DFT results

Crystal & Space group & Case & Method & Remark & Result \\
\hline
InSc3STe5 & Cm & - & HSE & - & calculated lowest direct bandgap 1.266 eV; harmonic mean of the directional hole effective masses 0.425 m_0 \\
Pb2MgZnSe4 & Pm & - & B1WC & - & calculated bandgap 2.17 eV \\
Ti4VGe3 & I4/mcm & -2.4% uniaxial strain parallel to [110] & r²SCAN & - & DOS near EF (about ±0.4 eV) 0.767 states/eV per atom; E_strained − E_unstrained 8.774 meV per atom; uniaxial normal stress (compression negative) -7.519 GPa \\
Ta3Ru3Pd2 & Pmmm & biaxially strained by -2.25% in the (100) plane & MS-PBEl & - & calculated bandgap 0.00 eV \\
Co4PtPd2Ni3 & P4mm & at 15 GPa & GGA-PBEsol & - & V/N 11.2 Å^3/atom \\
SrGeF6 & R-3m & - & r²SCAN & - & C13 32.87 GPa; C33 142.7 GPa; C44 24.08 GPa; Poisson's ratio (Voigt–Reuss–Hill average) 0.318; longitudinal sound speed in the polycrystalline material 4.765 km/s; isotropic aggregate VS 2.463 km/s \\
Ta4IrCu3Al4 & Amm2 & P = 10 GPa & r²SCAN & - & lattice parameter along the a axis 7.958 Å; b-axis length 4.953 Å; c lattice constant 8.502 Å; volumetric mass density 12.04 g/cm3; mean nearest-neighbour distance 2.534 Å; mean bond length between the Ir site and its 12 nearest neighbours 2.659 Å \\
AuAsSe & P21/m & P = 3 GPa & LDA & doubtful & DOS near EF (about ±0.2 eV) 0.364 states/eV per atom \\
LiSc4Ir2 & R-3m & - & HISS & doubtful: it relaxed to a cell whose proportions differ from the given one's by over 8% & V/N 19.2 Å^3/atom \\
Ru3PtNiAl5 & P4mm & +3% shear strain between [001] and [100] & HSE & - & DOS near EF (about ±0.2 eV) 0.221 states/eV per atom; E_strained − E_unstrained 4.095 meV per atom; shearing stress 3.340 GPa \\
Ag4SrCS & P-6m2 & - & r²SCAN & - & formation energy from the elements 0.44 eV per atom \\
Cd2Zn2SeTe3 & P-4m2 & - & MACE-MPA-0 (machine-learned potential) & - & C44 21.85 GPa; Poisson's ratio (Voigt–Reuss–Hill average) 0.331; longitudinal sound speed in the polycrystalline material 3.433 km/s; isotropic aggregate VS 1.726 km/s; Debye temperature from elastic wave velocities 182.5 K \\